DFT results

CCSD(T)//ωB97X-D3(BJ) predicts that the dissociative (e,2e) ionization of gas-phase Fe(CO)(NO) to CO⁺ and neutral Fe(NO) (remark: not checked against measurements; some of this molecule's thresholds have a large triples correction; a ground state's spin is unsure) has a minimum energy thermochemically required for the reaction at 0 K of 15.55 eV. B2GP-PLYP-D3(BJ)//ωB97X-D3(BJ) gives the gas-phase dissociative electron attachment e⁻ + ZnCpCl → ZnCp⁻ + Cl (remark: not checked against measurements) a minimum energy thermochemically required for the reaction at 0 K of 2.42 eV.